Simulation summary

Task: estimate the DFT (PBEsol) result for the Zn_Ge defect (6-fold site) in CaGe₂O₅ [Pbam, orthorhombic] (1 out of 8).
Answer: net spin magnetization integrated over the cell 2 Bohr magnetons and largest on-site spin moment 0.343 Bohr magnetons

Task: estimate the DFT (r2SCAN) result for the W_Ta defect in TaRh [P2₁/m, monoclinic] (1 out of 16).
Answer: electronic density of states near the Fermi level (within about 0.4 eV) 0.668 states/eV per atom

Task: estimate the DD-r²SCANH result for MgMnSe₂O₈ [I4̄m2, tetragonal].
Answer: computed largest spacing between adjacent energy levels near the Fermi level 4.775 eV, computed energy of the lowest unoccupied state relative to the highest occupied state 4.775 eV and largest on-site spin moment 4.654 Bohr magnetons

Q: What does hybrid DFT (HSE06) give for an YPd₇Si₂(100) slab [I4/mmm, tetragonal] (slab thickness = 6.0 Å)?
A: The computed Eg is 0.00 eV.

Task: estimate the r²SCAN-L result for RaSr₂S₃ [P3̄m1, trigonal] (remark: doubtful: it includes the strain energy of another functional's geometry).
Answer: formation energy from the elements -2.30 eV atom⁻¹

Q: What does hybrid DFT (HSE06) give for the P_Ga× defect (site 4 of 4) in Ga₄Al₂N₅P [Cm, monoclinic] (supercell size: 36 atoms, reference: pure elements) (remark: doubtful: it includes the strain energy of another functional's geometry)?
A: The E_f is 3.92 eV.

Q: What does hybrid DFT (HSE06) give for an IrCo₃Ni₂(112̄0) slab [P3m1, trigonal] (slab thickness = 5.1 Å)?
A: The electronic density of states near the Fermi level (within about 0.2 eV) is 0.296 states/eV per atom and the spin polarisation in the vicinity of the Fermi level is 1.20 %.

As measured, CoSe (NiAs type, P63/mmc) has a density of 7.65 g/cm³.
Task: estimate the r²SCAN+rVV10 result for CoSe [R3̄m, rhombohedral].
Answer: a 3.678 Å, lattice constant c 18.52 Å, ρ_calc 6.336 g cm⁻³, mean nearest-neighbour (NN) spacing 2.263 Å and average layer-to-layer distance 6.171 Å

Task: estimate the DFT (r2SCAN) result for an AuAg₅Zn₆(100) slab [C2/m, monoclinic] (slab thickness = 20.3 Å).
Answer: mean nearest-neighbour (NN) spacing 2.700 Å, film thickness (nucleus to nucleus) 18.47 Å and minimum distance between any two atoms 2.654 Å

Task: estimate the HSE12s result for a WCoGe(101̄0) slab [P6̄2m, hexagonal] (slab thickness = 20.7 Å) (remark: doubtful: it includes the strain energy of another functional's geometry).
Answer: surface energy 1.40 J m⁻²

Task: estimate the PET-OMat-S (machine-learned potential) result for an Y₂MnAsO₈(100) slab [I4̄m2, tetragonal] (slab thickness = 7.1 Å).
Answer: surface energy 0.47 J m⁻²

Q: What does r²SCAN+rVV10 give for the Co_Li defect (site 1 of 3) in Li₇TaO₆ [R3, rhombohedral] (1 out of 14)?
A: The substitutional energy is 3.69 eV.

Task: estimate the hybrid DFT (HSE06) result for a LiRuO₃(112̄0) slab [R3̄c, rhombohedral] (slab thickness = 10.1 Å).
Answer: E_vac − EF 5.72 eV

Q: What does HSE12 give for the (100) surface of La2GeS5 [Pbam] (7.7 Å film)?
A: The computed Eg is 1.68 eV.

Q: What does DFT-LDA give for a wurtzite CdO(112̄0) slab [P6₃mc, hexagonal] (slab thickness = 9.1 Å)?
A: The ionization energy is 6.26 eV.

Q: What does DFT (r2SCAN) give for a neutral Ru vacancy (site 2 of 3) in Y2Ru3CoSi4 [P-4m2] (30-atom cell, from the pure elements)?
A: The E_f is 2.49 eV.

Task: estimate the DFT (r2SCAN) result for K₂OsO₂F₄ [C2/m, monoclinic] (remark: doubtful: two programs disagree under PBEsol).
Answer: cell volume per atom 14.7 Å3/atom

Q: What does DFT (PBEsol) give for a L10 CoNi(110) slab (slab thickness = 10.3 Å)?
A: The surface energy is 2.79 J m⁻².

Task: estimate the DFT (r2SCAN) result for Sr2Ba3CaN2Sb2 [Fmmm].
Answer: formation energy from the elements -1.07 eV atom⁻¹

Q: What does PBEsol+DMFT give for a sheet of ZrNbSe4 [P2/m] (2 layers)?
A: The largest long-lived d-shell local moment in the paramagnetic state is 0.221 Bohr magnetons, the maximum short-time (τ = 0) d-shell moment is 1.704 Bohr magnetons and the effective mass enhancement is 1.115.

Task: estimate the HSE12s result for a sheet of B2S2O9.
Answer: electron affinity 1.77 eV

Q: What does TM give for GaAl2In3P3Sb3 [Pmm2]?
A: The formation energy referenced to the Pmm2 phases of GaAl₅P₃Sb₃ and GaIn₅P₃Sb₃ is 1.789 meV atom⁻¹.

Task: estimate the DFT (PBEsol) result for SnSi₆Ge₅ [P1, triclinic].
Answer: cell volume per atom 19.6 Å3/atom

Task: estimate the hybrid DFT (HSE06) result for the Sn_Zn defect in Mg₄NiZn [Fmmm, orthorhombic] (1 out of 4).
Answer: substitutional energy -0.27 eV

Q: What does mBEEF give for a Hg₂SeTe(100) slab [Pmn2₁, orthorhombic] (slab thickness = 4.5 Å)?
A: The electron affinity is 4.13 eV.

Q: What does DFT (r2SCAN) give for Mn₂Co₅Ni [Cmmm, orthorhombic]?
A: The electronic density of states near the Fermi level (within about 0.4 eV) is 0.935 states/eV per atom, the spin polarisation in the vicinity of the Fermi level is -26.20 % and the largest on-site spin moment is 3.118 Bohr magnetons.

Task: estimate the DFT-LDA result for the Li_Ni defect (site 3 of 4) in Ti₂Co₃Ni₄Al₅ [P4mm, tetragonal] (25% Li doping).
Answer: electronic density of states near the Fermi level (within about 0.4 eV) 0.693 states/eV per atom, net spin magnetization integrated over the cell 0.000 Bohr magnetons and largest on-site spin moment 0.000 Bohr magnetons

Q: What does DFT (PBEsol) give for SrPdNiZn [R3m]?
A: The formation energy from the elements is -0.34 eV atom⁻¹.

Q: What does DD-r²SCANH give for the v_As× defect in Fr₃Cu₃As₂ [R3̄m, rhombohedral] (calculated in a cell of 32 atoms)?
A: The computed largest spacing between adjacent energy levels near the Fermi level is 1.132 eV, the computed energy of the lowest unoccupied state relative to the highest occupied state is 0.853 eV, the net spin magnetization integrated over the cell is 1 Bohr magnetons and the largest on-site spin moment is 0.037 Bohr magnetons.

Q: What does HISS+SOC give for an Ag₂TeS₃(010) slab [Cc, monoclinic] (slab thickness = 5.7 Å)?
A: The computed Eg is 2.95 eV.

Task: estimate the DFT (r2SCAN) result for the Ti_Hf defect in Hf₆CN [P3̄1c, trigonal] (1 out of 24).
Answer: a 5.595 Å, lattice constant c 10.41 Å, average distance from the dopant site to its 2 nearest neighbors 2.143 Å and atomic volume change ΔΩ/Ω0 -0.815 %

Task: estimate the DFT-LDA result for the Sn_Ge defect (site 2 of 2) in La₅Ge₂Te [Fmmm, orthorhombic] (1 out of 8).
Answer: electronic density of states near the Fermi level (within about 0.4 eV) 1.115 states/eV per atom